| Compound | Space group | System | observed | Theory | Remark | Result |
|---|---|---|---|---|---|---|
| bromellite (beryllium oxide) | - | - | static permittivity = 6.7 (at 10 GHz) | r2SCAN | - | total (electronic + ionic) dielectric constant 6.9 |
| orthorhombic Hf2TaN | Cmmm | keeping the Hf2ZrN lattice | - | PBEsol | - | density of states within about 0.2 eV of the Fermi energy 0.474 states/eV per atom; ħω_p (directional average) 3.580 eV; ρ × λ (directional average) 17.43 10⁻¹⁶ Ω m² |
| trigonal AlSnTe3 | P-31m | +1% isotropic strain within the (0001) plane | - | rVV10 | - | strain energy 1.894 meV/atom; mean in-plane stress (negative in compression) 0.893 GPa |
| La2Pb2SO3Cl2 | Pm | - | - | r2SCAN | - | formation energy from the elements -2.30 eV/atom |
| Pd2In | R3m | - | - | LDA | - | V/N 16.1 Å3/atom |
| tetragonal Ba2Ca6Zn3Ag | I4mm | - | - | PET-OMAD-S (machine-learned potential) | - | bulk modulus B0 22 GPa |
| As2Te2Se | Immm | - | - | TASK | - | density of states within about 0.2 eV of the Fermi energy 0.408 states/eV per atom |
| ScPdBi | F-43m | on the lattice of LaPdBi | - | B3LYP | doubtful: the run may have ended in a false, metastable or unconverged electronic or spin state | calculated band gap 0.32 eV |
| cubic SnF3 | Fm-3m | - | - | SCAN+rVV10 | - | calculated band gap 3.27 eV |
| monoclinic ordered In0.25Al0.75As0.25Sb0.75 | Cm | +2% isotropic strain within the (001) plane | - | r2SCAN | - | calculated band gap 0.63 eV |
| PbGe2SeTe2 | P3m1 | - | - | r2SCAN+rVV10 | - | hole effective mass (harmonic mean over directions) 0.218 m_0 |
| trigonal LaMnSbO6 | P312 | - | - | LDA | doubtful | hole effective mass (harmonic mean over directions) 3.713 m_0 |
| triclinic ordered Ge0.5SiSn0.5PbC2 | P1 | uniaxial strain ε = +1% along [001] | - | HSE06 | - | calculated direct gap Eg,dir 1.234 eV; strain energy 1.142 meV/atom; uniaxial normal stress (compression negative) 2.283 GPa |
| orthorhombic AgZnIn2 | Amm2 | - | - | WC | - | density of states within about 0.2 eV of the Fermi energy 0.326 states/eV per atom; average Fermi velocity 11.40 10⁵ m/s |
| Ba2SiTe4 | P21/m | - | - | rSCAN | doubtful: it includes the strain energy of another functional's geometry | formation energy from the elements -1.26 eV/atom |
| tetragonal BaCd2AgGe | I4mm | - | - | r2SCAN | - | ρ 7.096 g/cm^3; nearest-neighbor distance averaged over all atoms 2.890 Å; unit-cell edge length a 4.628 Å; c 11.86 Å; ⟨d⟩ from the Cd site to its 4 NNs 2.835 Å |